r2SCAN run on ordered Ga2Si0.5Ge0.5Te in I-4, No. 82 finished: compression modulus = 55 GPa
PBEsol run on MgPdAuZn in F-43m, No. 216 finished: compression modulus = 125 GPa
PBEsol run on ordered YSb2O4Br0.5Cl0.5 in I4/mmm, No. 139 finished: compression modulus = 83 GPa
PBEsol run on ordered MgSe0.25Te0.75 in Amm2, No. 38 finished: compression modulus = 39 GPa
PET-MAD-S 1.6 (machine-learned potential) run on W2Sb3 in C2/m, No. 12 finished: compression modulus = 100 GPa
PET-OMat-S (machine-learned potential) run on Cu3AgCd2Ge2S4Se4 in C2 finished: compression modulus = 58 GPa
PBEsol run on SrMn2F6 in C2/m, No. 12 (remark: not the ground state) finished: compression modulus = 51 GPa
MEAM (force field) run on Fe3Co5 in P3m1 finished: compression modulus = 198 GPa
PET-MAD-S 1.6 (machine-learned potential) run on ordered CdSi0.5Ge0.5P1.5As0.5 in P1, No. 1 finished: compression modulus = 71 GPa
PBEsol run on LaSc5Al4 in P4/mmm finished: compression modulus = 64 GPa
MACE-MPA-0 (machine-learned potential) run on Mn4FeCo3Al4 in I4mm, No. 107 finished: compression modulus = 162 GPa
PET-OMat-S (machine-learned potential) run on Zr6FeGaSn in P-6, No. 174 finished: compression modulus = 102 GPa